Calculated properties

Task: estimate the PBEsol result for a 2D form of H2 Mg1 O2.
Answer: electron affinity 1.13 eV

Task: estimate the PBE+D3(BJ) result for a 2D form of Nb2 Pd1 S6 (space group C2/m) (N = 2 layers).
Answer: cleavage energy 0.55 J/m2